Within r2SCAN+SOC, a (100) slab of Pd3Sn (I4/mmm) (6.1 Å film) is found to have a DOS near EF (about ±0.2 eV) of 0.384 states/eV per atom. A (100) slab of ZrNb2C2 (Immm) (8.1 Å film) was studied in BEEF-vdW, where its DOS near EF (about ±0.2 eV) equals 0.614 states/eV per atom. A (10-10) thin film of Ca2MgIn6 (about 11 Å thick (on the ordered crystal's own axes), with Ga for the outermost In) was studied in DFT (PBEsol), where its DOS near EF (about ±0.2 eV) equals 0.401 states/eV per atom. Within DFT (PBEsol), a (100) slab of ScPdCu (Cmcm) (4.2 Å film) is found to have a DOS near EF (about ±0.2 eV) of 0.731 states/eV per atom. A (100) slab of TiNbMoCo (Imm2) (8.0 Å film) was studied in r2SCAN meta-GGA (remark: doubtful), where its DOS near EF (about ±0.2 eV) equals 0.957 states/eV per atom. A (100) slab of CaAuIn (Pnma) (3.6 Å film) was studied in HSE12 (remark: doubtful), where its DOS near EF (about ±0.2 eV) equals 0.372 states/eV per atom. A (110) slab of K2NaZnF6 (Fm-3m) (5.9 Å film) was studied in r2SCAN meta-GGA, where its DOS near EF (about ±0.2 eV) equals 0.713 states/eV per atom. A (100) slab of Ta6Nb (C2/m) (15.4 Å film) was studied in r2SCAN meta-GGA, where its DOS near EF (about ±0.2 eV) equals 1.227 states/eV per atom.